DFT results

Formula	Space group	System	Theory	Result
Co3Pd2Ni2	R3m	+1.6% biaxial strain in the (0001) plane	PET-OMat-S (machine-learned potential)	volume 12.6 Å³/atom
ordered Ge0.5Sn0.5O2	Cmmm, orthorhombic	-	DFT-PBE	hole mass (harmonic mean over directions) 1.506 m_e